First-principles data

* Mn<sub>3</sub>InC in Pm-3m: r²SCAN D<sub>calc</sub> 7.10 g/cm^3, decomposition energy ΔE<sub>d</sub> (compound minus competing phases) -43 meV/atom, cohesive energy 4.05 eV per atom, electronic DOS g(E<sub>F</sub>) 0.47 per eV per atom